DFT results

monoclinic HfO2, Ru_Hf, net spin 3 μB at charge +1 and 2 μB at charge 0 | DFT-r2SCAN (remark: the host also self-traps holes; such values missed their lab check) | spectral width of the emission at T = 0 K (h⁺ capture, initial q = 0): 0.46 eV